Calculated properties

We ran r²SCAN on an In atom (bonded to 6 O; 3.90 Å from the defect) at interstitial H (charge -1; as H on metal; nearest metals Ga at 1.7 Å, In at 1.9 Å, Ga at 3.0 Å, In at 3.2 Å and In at 3.4 Å) in amorphous InGaO_x (In/Ga = 2/1) (remark: not checked against measurements; a learned potential made the glass; the structure isn't a minimum in HSE06; usually not the lowest form at this charge; without the cell's charged background, about 0.2 eV higher per unit of positive charge; with the core hole its sign may differ) and found that its initial-state In 1s binding-energy shift (relative to its element's mean in the defect-free film) is -0.28 eV and its initial-state In 1s binding-energy shift (relative to the same atom without the defect) is -0.04 eV.

When an In atom (bonded to 5 O; 3.46 Å from the defect) at interstitial H (charge +1; as a hydroxyl; nearest metals In at 2.5 Å, In at 2.6 Å, Ga at 2.9 Å, In at 3.2 Å and In at 3.5 Å) in InGaZnO4 in a low-density amorphous state at 5.53 g/cm³ is calculated with r²SCAN (remark: not checked against measurements; a learned potential made the glass; without the cell's charged background, about 0.2 eV higher per unit of positive charge; with the core hole its sign may differ), the initial-state In 1s binding-energy shift (relative to its element's mean in the defect-free film) is 0.01 eV and the initial-state In 1s binding-energy shift (relative to the same atom without the defect) is 0.03 eV.